Computed values

Crystal	Symmetry	Case	Theory	Remark	Result
interstitial H at the coincidence interface of RuAl(110) with Ta-terminated WC-type TaN(0001)	-	solute coverage 1 atom per 1.51 nm², 6:10 coincidence cell, 24.7° rotation, TaN strained 1.6% and -0.5%	DFT-PBEsol	the same calculation in r2SCAN missed its lab check; an idealized interface, with no sites tried inside the TaN; the conductor would break within itself first	Rice-Wang change in the work of separation per solute atom (negative if embrittling) (solute on the RuAl fracture surface) -0.64 eV
O_i in a-In-Ga-Zn-O (In:Ga:Zn = 4:1:1)	-	at a site where it rests at charge 0 as a peroxide ion, with O bonded to Ga at 1.94 Å, Zn at 2.11 Å, In at 2.47 Å, and O bonded to In at 2.25 Å, In at 2.29 Å, Fermi level at the conduction band minimum, against ½O2	HSE06 (relaxed in HSE06)	a learned potential made the glass; not checked against measurements, and a related check on crystals missed; one site in one model	formation energy (charge 0) 0.99 eV; formation energy (charge -1) 0.17 eV; formation energy (charge -2) -0.49 eV
monoclinic HfO2	-	fluorine–fluorine complex (F_O–F_O), charge -1, spin 1/2, on the O site with 3 Hf at a mean 2.08 Å and the O site with 3 Hf at a mean 2.08 Å, about C1 symmetry, nucleus: F with 2 Hf at 2.16 to 2.17 Å, 1 F at 2.28 Å and 2 O at 2.44 to 2.47 Å, part of the defect, 2.96 Å from the atom with the most spin	PBEsol on HSE06 geometries	in a test radical the isotropic part was over 25% off the all-electron value	isotropic ¹⁹F hyperfine coupling a 24.1 MHz; axial ¹⁹F hyperfine coupling b (A∥ = a + 2b) 5.76 MHz
BPSG dielectric containing three boron and two phosphorus atoms per 14 silicon atoms (represented by Si28B6P4O75)	-	reaction P=O + NH3 → P(NH2)-OH of one molecule with one P=O bond, at one 1.45 Å bond picked for a low transition state, with the attacked P bonded to O at 1.45, O at 1.56, O at 1.57 and O at 1.58 Å, and the double bond's O to P at 1.45 Å, the 1st of 2 such, in the product	r2SCAN+rVV10	the glass is a bond-switching model	Bader charge of the attacked P 3.73 e; Bader charge of the double bond's O -1.42 e; Bader charge of the molecule's N -1.53 e; Bader charge of the transferred H 0.67 e
peracetic acid oxidation of the Si-H bond of SiHF2-H in water	-	3 additional explicit water molecules, 1 M etchant, stepwise oxidation	ωB97M-V/SMD//B3LYP-D4	this method missed its lab check	Gibbs energy barrier at 25 °C (largest rise from the reactants or any minimum reached first) 79.0 kJ/mol; log10 of the Eyring rate per bond in s⁻¹ (25 °C, 1 mol/L of etchant) -1.0; log10 of the second-order Eyring rate constant per bond in L mol⁻¹ s⁻¹ (25 °C, dilute limit) -1.0
two-atom system of uncharged Co and Cs in free space	-	lowest electronic state found, unrestricted calculation	scalar-relativistic r2SCAN	-	expectation value of S² (1.3 Å apart) 0.00; expectation value of S² (1.4 Å apart) 0.00; expectation value of S² (1.5 Å apart) 0.00; expectation value of S² (1.6 Å apart) 0.00; expectation value of S² (1.8 Å apart) 2.02; expectation value of S² (2 Å apart) 2.05
boundary diffusion of H in hcp Ru along the (10-11)[1-210] symmetric tilt boundary	-	-	RPBE	the same calculation in r2SCAN missed its lab check	energy of the substitutional H above the most stable state of H there 1.49 eV; energy of the interstitial H above the most stable state of H there 0.00 eV
amorphous Al2O3 surface bearing 7.2 OH groups per nm²	-	reaction O-[C10H23Si]* + MoCl5 → O-MoCl4* + [C10H23Si]Cl at a full inhibitor layer of (dimethylamino)dimethyl(octyl)silane (bound by SiMe2(nOct)(NMe2) + H* → SiC10H23* + C2H7N; 2.7 per nm²), less one molecule per cell,, cell footprint 1.11 nm², gas pressure set to 10 Pa	transition-state theory on optB88-vdW//r2SCAN+rVV10	not checked against measurements; an unconfirmed saddle; energies may be too low, as the slab itself rearranged; one patch of a glass that a learned potential made; the separated products may be too high; the slab has a lower form; with estimated vibrations	log10 of the net rate per site in s⁻¹, ignoring competing reactions (250 °C) -2.8; log10 of the net rate per site in s⁻¹, ignoring competing reactions (400 °C) -2.5; log10 of the net rate per site in s⁻¹, ignoring competing reactions (550 °C) -2.3
bare bixbyite In2O3(111)	-	reaction InCl3* + CH3CN(g) → InCl3(CH3CN)* at a top In atom (originally bonded to 5 O), 1.78 nm² cell	RPBE//r2SCAN+rVV10	not checked against measurements; a state may be metastable; the last uptake includes an O atom's return to its site	reaction energy of the ligand's uptake -0.65 eV
non-crystalline Si3N4 with 4.3 surface NH2 and 4.3 surface NH per square nanometer	-	reaction N-H* + WF6 → N-WF5* + HF at a full inhibitor layer of acetylacetone (enol) (bound by Hacac + NH2* → C5H7O2* + NH3; 3.4 per nm²), less one molecule per cell,, cell footprint 1.16 nm², gas pressure set to 10 Pa	transition-state theory on r2SCAN+rVV10	not checked against measurements; from a constrained structure, not a true saddle; its edge-sharing tetrahedra may be unusually reactive; one patch of a glass that a learned potential made; the slab has a lower form; with estimated vibrations	log10 of the net rate per site in s⁻¹, ignoring competing reactions (250 °C) -8.7; log10 of the net rate per site in s⁻¹, ignoring competing reactions (400 °C) -6.5; log10 of the net rate per site in s⁻¹, ignoring competing reactions (550 °C) -5.1
dissociation of gaseous PH2⁺ into PH and H⁺	-	-	ωB97M-V//ωB97X-D3(BJ)	not checked against measurements	dissociation energy at 0 K 7.07 eV
Ru atom dissolved interstitially in amorphous Zr2Al2O7	-	q = +3, EF = Eg/2 above the VBM, average of the lowest-energy sites of all cells	r2SCAN+rVV10 on r2SCAN geometries	not checked against measurements; a learned potential made the glass	solution energy (against bulk Ru) 2.79 eV; solution energy (against a free Ru atom) -3.88 eV
Nb at the Σ5 (210)[001] symmetric tilt grain boundary in bcc Mo	-	one solute atom per 0.89 nm²	DFT-r2SCAN	only its sign was checked against measurements	Rice-Wang change in the work of separation per solute atom (negative if embrittling) (solute at its most stable site on either fracture surface) 0.00 eV; change in the work of separation per area (solute at its most stable site on either fracture surface) 0.00 J/m²
gas-phase reaction Al(CH3CH(CH3)O)(CH3)2 + SiCl(OSiH3)3 → Al(CH3)2Cl + Si(OSiH3)3(OCH(CH3)2)	-	second reactant: a molecular model of a chloride; surface modeled: silica	ωB97X-D3(BJ)	-	Al-Cl distance (new bond in the first product) 2.11 Å; Al-Cl Mayer bond order (new bond in the first product) 1.14; Hirshfeld charge on the Al in the first product 0.58 e; Si-O distance (new bond in the second product) 1.62 Å; Si-O Mayer bond order (new bond in the second product) 1.22; Hirshfeld charge on the Si at the reaction site in the second product 0.60 e
the reaction CCCCC* → CCCC* + C* on Si-terminated tetragonal WSi2(112)	-	-	harmonic transition-state theory on rev-vdW-DF2	this method missed its lab check on barriers; the surface itself rearranges; the saddle has no imaginary mode on a rigid slab	log10 of the forward rate constant in s⁻¹ (200 °C) -4.8; log10 of the forward rate constant in s⁻¹ (300 °C) -1.6; log10 of the forward rate constant in s⁻¹ (400 °C) 0.7; log10 of the backward rate constant in s⁻¹ (300 °C, per site at unit coverages) 5.7
reaction H2* → 2 H* on Si-terminated tetragonal MoSi2(112) precovered with 14.5 O per nm²	-	lateral cell area: 1.24 nm²	RPBE//rev-vdW-DF2	the layer has a lower arrangement that the search missed; the surface itself rearranges; may include a further rebuilding of the surface; it binds differently on the clean surface	energy of the transition state less that on the clean surface, both relative to the gas 0.61 eV
product complex of the gas-phase reaction HfCp2Cl2 + Si(OH)(NH2)3 → Hf(OSi(NH2)3)CpCl2 + CpH	-	singlet; second reactant: a molecular model of a silanol on nitride; surface modeled: silicon nitride	ωB97M-V//ωB97X-D3(BJ)	not checked against measurements	enthalpy at 298 K relative to the separated reactants -51.1 kJ/mol
second transition state in the aqueous cleavage of the Si-Si bond of Si(SiH3)(CH3)(OH)-SiH3 (a cluster model of silicon with carbon) by HF2⁻	-	3 further explicit waters, etchant at 1 mol/L, associative path; at this point: Si-Si breaks	B3LYP-D4/C-PCM	-	Si-Si distance (bond to the leaving group) 3.226 Å; magnitude of the imaginary frequency 77 cm-1
zinc-blende GeSi	F-43m	rhenium at the germanium position	DD-RSH-CAM	-	highest stable charge 0.00 e; lowest stable charge -1 e
cubic ZnTe	F-43m	glide on (111) with slip vector 1/6[11-2], glide set, n-type, free carriers 10×10²⁰ /cm³	DFT-r2SCAN	-	slip vector length 2.496 Å
Si4O5N2 on (001) silicon	-	O atom (bonded to 1 B at 1.37 Å and 1 Si at 1.68 Å with an angle of 150°; bonded to the added B; 0.7 Å into the amorphous Si4O5N2 from the interface) at a Si dangling bond (backed by two N and one O) with B in place of the Si (charge 0; 1.6 Å into the amorphous Si4O5N2 from the interface) in a stack	HSE06 ΔSCF	atoms' shifts narrowly missed their lab check; one small model of the interface	core-level O 1s binding-energy shift (relative to the mean line inside the amorphous Si4O5N2 without the defect) -0.56 eV
OH-terminated SiO2(101) (α-cristobalite, single silanols, 4.9 OH nm⁻²)	-	etch step (*O)3SiBr + HCl(g) → (*O)2SiBrCl + *OH (HCl breaking the Si-O back bond), 1.63 nm² slab model	HSE06-D3(BJ)//r2SCAN+rVV10	r2SCAN+rVV10 missed its lab check on barriers	activation barrier (from the adsorbed state) 1.72 eV; transition-state energy (relative to the separated reactants) 1.36 eV; reverse barrier 0.43 eV
clean mixed-dimer GaP(001)-(2×4) surface	-	reaction AsH3(g) → AsH2* + H* (dissociative adsorption; AsH2 goes to the Ga atom and H to the P atom) at the two atoms of one dimer (bare Ga and bare P), lateral cell area of 2.36 nm²	RPBE//r2SCAN+rVV10	r2SCAN+rVV10 missed its lab check on barriers	activation barrier (from the adsorbed state) 0.83 eV; transition-state energy (relative to the separated reactants) 0.67 eV; reverse barrier 1.39 eV
a-InGaZnO (In:Ga:Zn = 1:2:1)	-	O atom (bonded to 2 In and 1 Zn at 1.91 to 2.09 Å), no defects, quench #4	HSE06 on r2SCAN geometries	such values missed their lab check; a learned potential made the glass	quadrupole coupling C_Q of ¹⁷O 6.07 MHz
the gas-phase dissociative ionization e⁻ + ZrH2Cl → ZrHCl⁺ + H + 2 e⁻	-	-	PBE0-D3(BJ)//ωB97X-D3(BJ)	not checked against measurements; a structure keeps a stray imaginary mode	thermochemical threshold energy at 0 K 10.05 eV
an antiparallel bilayer of BN sliding from Ab Ba to Ab Cb stacking	-	sites lettered from the bottom, anions in capitals	optB86b-vdW	not checked against measurements; sensitive to the choice of valence shells	interlayer binding energy (in Ab Ba stacking) 23.96 meV/Å²; sliding barrier (out of Ab Ba stacking) 5.61 meV per unit cell; sliding barrier per area (out of Ab Ba stacking) 1.028 meV/Å²; sliding barrier (out of Ab Cb stacking) 1.81 meV per unit cell; peak interlayer shear stress (out of Ab Ba stacking) 301 MPa
missing O atom near the interface of amorphous Al2O3 with amorphous InGaZnO4	-	1.6 Å into the amorphous InGaZnO4 from interface 2, total charge 0, reaction: the O vacancy + H2 → 2 H on its cations	HISS	one path at one site in one model; not checked against measurements	energy of the initial state relative to the neutral site alone and H2 in the gas 0.69 eV; energy of the transition state relative to the neutral site alone and H2 in the gas 2.12 eV; energy of the final state relative to the neutral site alone and H2 in the gas 1.03 eV
cubic Cu	Fm-3m	(111) cleavage with Se replacing Cu atoms at the fracture plane, 4.52 Se atoms/nm² (1 per 4 primitive surface cells), charge-neutral supercell, cleaved between atomic layers 2.06 Å apart	PBEsol on rescaled r2SCAN geometries	not checked against measurements	change in the rigid work of separation per Se atom (from the pure crystal's) -1.45 eV; peak traction (in rigid separation, estimated at r2SCAN's peak opening) 16.5 GPa; relative change in the peak traction (from the pure crystal's, estimated at r2SCAN's peak opening) -30.2 %
orthorhombic PdZrSi	Pnma	DFT-r2SCAN optimised structure, b0 < a0 < c0	r2SCAN + spin-orbit coupling + Boltzmann transport with a constant mean free path	the same calculation in r2SCAN missed its lab check; its Fermi surface is small, so slight doping could change this greatly	ordinary weak-field Hall coefficient at 295 K (negative if electron-like) (field along a) -197 ×10⁻¹⁰ m³/C; ordinary weak-field Hall coefficient at 295 K (negative if electron-like) (field along b) 87.9 ×10⁻¹⁰ m³/C; ordinary weak-field Hall coefficient at 295 K (negative if electron-like) (field along c) 60.8 ×10⁻¹⁰ m³/C; ordinary weak-field Hall coefficient at 295 K (negative if electron-like) (averaged over directions) -15.9 ×10⁻¹⁰ m³/C
p(2×2)-reconstructed Si(100) slab (initially adsorbate-free, tilted dimers) with HCl added at an areal density of 0.8 nm⁻²	-	recoil ejection of Cl from the surface, outermost Cl coordinated to 1 Si of the surface, kicked straight out along the normal, lateral cell area 1.18 nm², 0 K	r2SCAN molecular dynamics	this method missed its lab check on differences between elements' cohesive energies	threshold recoil energy 4.95 eV; ratio of the threshold recoil energy to the frozen-atom removal energy 1.21
hydroxylated ZrO2(-111) in the monoclinic phase, with 4.5 bridging OH/nm²	-	reaction [C4H8O]H* + Ru(EtCp)2 → [C4H8O]Ru(EtCp)* + EtCpH (Ru(EtCp)2 = bis(ethylcyclopentadienyl)ruthenium) at a full inhibitor layer of butanal (bound by butanal + H* → C4H9O*; 3.0 per nm²), cell footprint 1.33 nm², gas pressure set to 10 Pa	transition-state theory on optB88-vdW//r2SCAN+rVV10	not checked against measurements; from a constrained structure, not a true saddle; the separated products may be too high; with estimated vibrations	log10 of the net rate per site in s⁻¹, ignoring competing reactions (150 °C) -14.1; log10 of the net rate per site in s⁻¹, ignoring competing reactions (250 °C) -11.8; log10 of the net rate per site in s⁻¹, ignoring competing reactions (350 °C) -10.2
Si substitution for Ni at the coincidence-lattice interface between NiAl(110) and O-terminated α-quartz SiO2(0001)	-	on the most open Ni position, 1 solute per 1.74 nm², 15:8 surface-cell ratio, 30° in-plane rotation, SiO2 under 2.9% and 0.8% strain	DFT-r2SCAN	not checked against measurements; an idealized interface, with no sites tried inside the SiO2; the partner has distorted	segregation energy from a substitutional site in bulk NiAl (negative if bound) -1.86 eV